amorphous SiO2 film surface with an areal OH density of 4.1/nm², reaction O-H* + Hf(NMe2)4 → O-Hf(NMe2)3* + HNMe2 (Hf(NMe2)4 = tetrakis(dimethylamido)hafnium) at a full inhibitor layer of tris(dimethylamino)(methyl)silane (bound by SiMe(NMe2)3 + H* → SiC5H15N2* + C2H7N; 1.4 per nm²), supercell area 1.45 nm², p_gas = 10 Pa by transition-state theory on r²SCAN+rVV10 (remark: not checked against measurements; one patch of a glass that a learned potential made; the slab has a lower form; with estimated vibrations) → Arrhenius parameter Ea for the rate constant from the adsorbed state at 250 °C 0.58 eV, log10 of the frequency factor for reaction of the adsorbed molecule in s⁻¹ at 250 °C 9.6, common logarithm of the forward reaction rate coefficient (per second, from the adsorbed state) at 250 °C 4.0, log10(k_rev/s⁻¹) at 250 °C 5.4, log10 of the reaction probability at 250 °C -7.1
bare copper(111), reaction CoCp2 → C10H9Co* + H* (by C-H scission; CoCp2 = bis(cyclopentadienyl)cobalt) at a full inhibitor layer of acetic acid (bound by AcOH → C2H3O2* + ½ H2; 6.7 per nm²), less one molecule per cell,, supercell area 1.48 nm², p_gas = 10 Pa by transition-state theory on r²SCAN+rVV10 (remark: not checked against measurements; the inhibitors move aside, over an unknown barrier; with estimated vibrations) → Arrhenius parameter Ea for the rate constant from the adsorbed state at 250 °C 1.78 eV, log10 of the frequency factor for reaction of the adsorbed molecule in s⁻¹ at 250 °C 11.2, common logarithm of the forward reaction rate coefficient (per second, from the adsorbed state) at 250 °C -5.9, log10(k_rev/s⁻¹) at 250 °C 7.8, log10 of the reaction probability at 250 °C -15.7